RPBE//rev-vdW-DF2 predicts that adsorbed MoOF2 on Mo(110) (remark: the same calculation in rev-vdW-DF2 missed its lab check; some starts fell apart, so it may be short-lived) has an adsorption energy E_ads (negative = bound) of -3.09 eV and an energy of formation from Mo(s), HF(g), H2O(g) and H2(g) of -2.20 eV. DFT-HSE06 gives Zn on Si's site next to interstitial Cu in diamond cubic Si [Fd-3m] (charge 0, spin 1/2, about Cs symmetry, nucleus: Cu with 1 Zn at 2.32 Å and 7 Si at 2.52 to 2.89 Å, part of the defect, 2.53 Å from the atom with the most spin) (remark: transition-metal guests' couplings missed their lab check; the orbital term is left out, and may be large) a dipolar ⁶³Cu hyperfine coupling A_dip (A∥ = A_iso + 2A_dip) of -23.7 MHz. r2SCAN+rVV10 predicts that Y-doped layered hexagonal AlN (16.7% of cation sites, layers held flat) (epitaxially strained to the (0001) plane of the wurtzite phase at -1% biaxial strain, single Al40Y8N48 SQS) (remark: not checked against measurements) has a unit-cell edge length a of 3.192 Å and a cell parameter c of 4.759 Å. B2GP-PLYP-D3(BJ)//ωB97X-D3(BJ) predicts that the gas-phase dissociative electron attachment e⁻ + TaCl4(NMe2) → TaCl3(NMe2)⁻ + Cl (remark: not checked against measurements; a ground state's spin is unsure) has a thermodynamic threshold (T = 0 K) of 2.90 eV. LC-ωPBE-D3(BJ)/SMD//B3LYP-D4 predicts that the formation of CH3COOH and Ge(OH)(GeH3)2(OSiH3) from CH3C(O)OOH and Ge(OH)(GeH3)2(SiH3) in aqueous solution (1 M undissociated species in pure water, implicit solvent only) (remark: checked against only a few measurements) has a Gibbs free energy of reaction at 25 °C of -441.3 kJ/mol. HSE06 on r2SCAN geometries predicts that 3C-SiC (F-43m) with B on 3.7% of the Si sites (1.8×10²¹ cm⁻³) (periodic array of neutral dopants, at the undoped r2SCAN lattice, no spin-orbit coupling) (remark: not checked against measurements) has an EV − EF of 0.232 eV and an E_CBM − EF of 2.364 eV. DFT-HSE06 predicts that S on O's site in α-quartz SiO2 [P3221] (net spin 1 μB at charge +1 and 0 μB at charge 0) (remark: such barriers missed their lab check, and real ones can be far lower) has a classical hole-capture energy barrier from the crossing of the configuration-coordinate curves, initial charge 0 of 0.08 eV and a Marcus-theory energy barrier to hole capture, initial charge 0 of 0.06 eV. LAK ΔSCF on r2SCAN geometries predicts that an O atom (of a hydroxyl; neighbours Ga at 2.01 Å (which has 4 O), Zn at 2.09 Å (5 O), In at 2.23 Å (5 O); H at 0.975 Å; 0.98 Å from the defect) at an O vacancy holding two H (charge +2; as one H on metal and a hydroxyl; the missing O was bonded to 2 In, 1 Ga and 1 Zn; nearest metals Ga at 1.7 Å, Zn at 2.2 Å, In at 2.3 Å, In at 2.3 Å and In at 3.7 Å) in non-crystalline InGaZnO4 formed by cooling at 270 kelvin per picosecond (remark: a learned potential made the glass; without the cell's charged background, about 0.2 eV higher per unit of positive charge) has an EB(O 1s) − ⟨EB(O 1s, defect-free film)⟩ of 1.82 eV. transition-state theory with Eckart tunneling on CCSD(T)//ωB97X-D3(BJ) predicts that the metathesis reaction TiCl4 + Si2H6 → TiHCl3 + SiH3SiH2Cl in the gas phase (remark: not checked against measurements; its basis overbinds saddles with such heavy atoms, so the barrier is probably too low) has a common logarithm of the high-pressure limiting rate coefficient in cm³ molecule⁻¹ s⁻¹ at 100 °C of -30.6, a common logarithm of the high-pressure limiting rate coefficient in cm³ molecule⁻¹ s⁻¹ at 200 °C of -27.0, a common logarithm of the high-pressure limiting rate coefficient in cm³ molecule⁻¹ s⁻¹ at 300 °C of -24.6 and a common logarithm of the high-pressure limiting rate coefficient in cm³ molecule⁻¹ s⁻¹ at 400 °C of -22.9. transition-state theory on optB88-vdW//r2SCAN+rVV10 predicts that the reaction [C6H5N]H* + MoCl5 → [C6H5N]MoCl4* + HCl at a full inhibitor layer of aniline (bound by aniline → C6H6N* + H*; 1.7 per nm²), less one molecule per cell, on HfO2 (amorphous, bare surface) (1.19 nm² supercell, gas pressure 10 Pa) (remark: not checked against measurements; an upper limit; one patch of a glass that a learned potential made; other bonds change too; the reference layer relaxed to a lower form; with estimated vibrations) has a lg(r_net / s⁻¹) per site, competing pathways excluded, T = 250 °C of 4.1, a lg(r_net / s⁻¹) per site, competing pathways excluded, T = 400 °C of 4.1 and a lg(r_net / s⁻¹) per site, competing pathways excluded, T = 550 °C of 4.0. rev-vdW-DF2 gives the reaction C2H4* + O* → CH2CH* + OH* on the Rh(111) surface (remark: this method missed its lab check) a transition-state energy relative to the separately adsorbed reactants of 1.38 eV. PW6B95-D3(BJ)//ωB97X-D3(BJ) predicts that the metathesis reaction Rh(CH2CHCH2)3 + AlH(CH3)2 → RhH(CH2CHCH2)2 + Al(CH2CHCH2)(CH3)2 in the gas phase (remark: not checked against measurements) has a molar reaction enthalpy ΔrH at T = 298 K of 4.3 kJ/mol.